Calculated properties

DFT (r2SCAN) run on Te3 Ti2 (space group P-31c), +1.6% [0001] uniaxial strain finished: average lateral strain = -0.428 %
DFT (PBE) run on SnGeO4 (space group I-4m2), +2.4% uniaxial strain along [001] finished: average lateral strain = -0.816 %
DFT (PBEsol) run on trigonal tellurium, +2.4% [1-100] uniaxial strain finished: average lateral strain = -0.608 %
DFT (PBEsol) run on Al1 Ga1 O6 Sc2 (space group P-6m2), -1.6% [0001] uniaxial strain finished: average lateral strain = 0.514 %
DFT (r2SCAN) run on In2GaAl2P5 (space group R3m), +1.2% uniaxial strain along [1-100] finished: average lateral strain = -0.297 %
DFT (PBEsol) run on Cd1 S1 Se1 Zn1 (space group P3m1), -1.6% [0001] uniaxial strain finished: average lateral strain = 0.527 %
DFT (PBE) run on Mg2ZnO3 (space group P-3m1), +1% uniaxial strain along [0001] finished: average lateral strain = -0.192 %
DFT (PBE) run on WCrN (space group P4/nmm), -1% uniaxial strain along [110] finished: average lateral strain = 0.237 %